First-principles data

Formula  Space group  Case  Functional  Remark  Result
aqueous cleavage of the Si-P bond in SiF<sub>3</sub>-PH<sub>2</sub> (cluster model of phosphorus-doped silicon) by OH⁻  -  3 additional explicit water molecules, 1 M etchant, associative mechanism  DLPNO-CCSD(T)/CBS//B3LYP-D4 plus ωB97M-V/SMD solvation  this method missed its lab check; in ωB97M-V/SMD it lies below a neighboring minimum, so is no barrier from that side  ΔG(TS3, H transfer) vs. separated reactants at 25 °C -41.9 kJ/mol
the aqueous cleavage of the Si-O bond of Si(OH)2F-OSi(OH)3 (a cluster model of SiO2) by acid hydrolysis with H3O⁺  -  no further explicit waters, etchant at 1 mol/L, associative path  ωB97M-V/C-PCM//B3LYP-D4  this method missed its lab check; with so few waters the barrier may be far off  activation free energy at 25 °C (largest rise from the reactants or any earlier minimum) 90.4 kJ/mol; log10(k<sub>Eyring</sub>/s⁻¹) per bond at 25 °C with 1 mol/L etchant -3.0
the gas-phase ligand exchange SiH3I + AlH3 → SiH4 + AlH2I  -  -  CCSD(T)//ωB97X-D3(BJ)  not checked against measurements; its basis overbinds saddles with such heavy atoms, so the barrier is probably too low  activation enthalpy at 298 K relative to the separated reactants on the singlet surface 8.8 kJ/mol
amorphous indium-zinc oxide (1:3 In:Zn)  -  O atom (neighbours Zn at 1.95 Å (which has 4 O), Zn at 2.01 Å (4 O), Zn at 2.02 Å (4 O), In at 2.28 Å (6 O)), defect-free, melt-quenched sample 5  LAK ΔSCF on r2SCAN geometries  not checked against measurements; a learned potential made the glass  ΔBE(O 1s) relative to the O mean in the defect-free film -0.23 eV
wurtzite GaN  P63mc  Nb on Ga's site, charge +1, spin 1/2, about C1 symmetry, nucleus: Ga with 4 N at 1.92 to 1.97 Å, 3.24 Å from the atom with the most spin  r2SCAN on HSE06 geometries  -  ⁶⁹Ga quadrupolar coupling constant C<sub>Q</sub> 12.9 MHz; integrated spin magnetization in the atom's Voronoi volume 0.010 electrons
the reaction SiHOCH3* → CH3O* + SiH* on Si-terminated ZrSi2(021) (axes c < a < b)  -  -  optB88-vdW//rev-vdW-DF2  not checked against measurements  ΔE<sub>rxn</sub> (species adsorbed separately) -0.77 eV
monoclinic HfO2  P21/c  Nb on Hf's site next to interstitial O, in its lowest form at each charge  hybrid DFT (HSE06)  not checked against measurements  defect relaxation volume in charge state -1 at E<sub>F</sub> = E<sub>VBM</sub> -2.3 Å^3; Ω<sub>rel</sub> for q = -1 with E<sub>F</sub> at the conduction-band minimum -2.4 Å^3; change in formation energy per unit tensile biaxial strain in the (001) plane for charge state -1 with the Fermi level at the valence band maximum 86 meV/%; linear coefficient of E<sub>f</sub>(ε) for uniaxial stress in the [100] direction, ε > 0 in tension, charge state -1, ε<sub>F</sub> at the VBM 58 meV/%
H loss from cyclo[CCCHCHCHCH]* to the surface, giving cyclo[CCCCHCHCH]* + H*, on Si/Ti-terminated Ti<sub>5</sub>Si<sub>3</sub>(0001)  -  -  rev-vdW-DF2  this method missed its lab check; the program warned about an electronic state  activation energy from the adsorbed reactant 1.18 eV
CH<sub>3</sub>CCH<sub>2</sub> on Al-terminated NiAl(100)  -  -  rev-vdW-DF2  -  q<sub>ads</sub> (Bader) -2.11 e; work function shift on adsorption at 1 adsorbate per 1.0 nm² -0.17 eV; highest harmonic vibrational frequency of the adsorbate 2955 1/cm
reactant complex of the gas-phase abstraction Cu(Me-amd) + CH3 → Cu(CH3NC(CH3)NCH2) + CH4  -  doublet; Me-amd: N,N'-dimethylacetamidinate  PW6B95-D3(BJ)//ωB97X-D3(BJ)  not checked against measurements  enthalpy relative to the separated reactants at 298 K -162.0 kJ/mol
GaAl7N8  Cm  Ba on Al's site, an ordered alloy, on the 2a site with 4 N neighbours at a mean 1.90 Å  hybrid DFT (HSE06)  -  distance between Ba and its nearest neighbor N in the -1 charge state 2.39 Å; magnitude of the Ba displacement from its lattice site for defect charge -1 0.13 Å
conversion of surface-bound CH<sub>3</sub>CH<sub>2</sub>I to surface-bound C<sub>2</sub>H<sub>5</sub> and one I adatom on Mo(110) with acac preadsorbed at an areal density of 2.3 nm⁻²  -  1.75 nm² cell, acac: acetylacetonate  harmonic transition-state theory on RPBE//rev-vdW-DF2  the layer has a lower arrangement that the search missed; the reactant is unbound in this method, so this means little  log10 of the forward rate coefficient in s⁻¹ at 200 °C 3.0; log10 of the forward rate coefficient in s⁻¹ at 300 °C 4.8; log10 of the forward rate coefficient in s⁻¹ at 400 °C 6.0